Simulation summary

rocksalt LiCl (Fm-3m)
functional: r2SCAN
static dielectric constant: 12.3
measured: static permittivity = 12 (NaCl type, infrared reflectivity oscillator fit)

chalcopyrite MgSnSb2
functional: r2SCAN
band edge's slope at 300 K (valence edge at a fixed lattice): 0.18 meV/K
band edge's zero point shift (valence edge at a fixed lattice): 15 meV
band edge's shift at 300 K (valence edge at a fixed lattice): 60 meV

inverse perovskite Sr3GeO (Pnma)
functional: r²SCAN+rVV10
rms displacement at 298 K (O, a): 0.091 Å
rms displacement at 298 K (O, b): 0.091 Å
rms displacement at 298 K (O, c): 0.091 Å

Cu2InAlSe4 (I-4)
functional: r2SCAN
largest shear thickness coupling k2: 0.4 %
largest clamped film e31f: 0.13 C/m²
largest harvesting figure: 0.2 GPa

SrLaMnSbO6 (Pc)
functional: r²SCAN+U and HSE06
largest longitudinal e: 0.28 C/m²
largest longitudinal d: 1.8 pC/N
largest shear d: 2.7 pC/N
size of hydrostatic d: 0.9 pC/N
largest longitudinal g: 11.0 mV m/N
largest thickness coupling k2: 0.2 %

wurtz-kesterite Ag2FeSiS4, at 300 K
functional: r2SCAN
frequency below which heat is carried (50%): 23 cm-1
frequency below which heat is carried (90%): 116 cm-1

BaS2O7 (P-1)
functional: r2SCAN
electron Frohlich coupling: 5.97
mean longitudinal polar phonon: 29 meV

CaZr4O9 (C2/m), free holes
functional: r²SCAN with spin–orbit coupling
highest power factor over relaxation time (300 K): 2.0 ×10¹⁰ W/(m K² s)
highest power factor over relaxation time (600 K): 6.5 ×10¹⁰ W/(m K² s)
highest power factor over relaxation time (900 K): 9.5 ×10¹⁰ W/(m K² s)